[ωB97X-D3(BJ)] Al(CH3)2I + HI → Al(CH3)I2 + CH4 (gas-phase protonolysis): change in entropy from reactants to products at 298 K and 1 bar = -10.3 J/(mol K), ΔZPVE from reactants to products = 12.8 kJ mol⁻¹
[ωB97X-D3(BJ)] the gas-phase ligand exchange WH2(O)Cl2 + BH3 → WH3(O)Cl + BH2Cl: change in entropy from reactants to products at 298 K and 1 bar = 16.1 J/(mol K), ΔZPVE from reactants to products = 2.2 kJ mol⁻¹
[ωB97X-D3(BJ)] homogeneous gas reaction AlH(CH3)2 + CF3 → AlH(CH2)(CH3) + CHF3 (abstraction route): change in entropy from reactants to products at 298 K and 1 bar = -8.1 J/(mol K), ΔZPVE from reactants to products = 2.6 kJ mol⁻¹
[ωB97X-D3(BJ)] homogeneous gas reaction in which CoCl2 and AlI3 swap ligands to yield CoClI and AlClI2: change in entropy from reactants to products at 298 K and 1 bar = 16.5 J/(mol K), ΔZPVE from reactants to products = 0.4 kJ mol⁻¹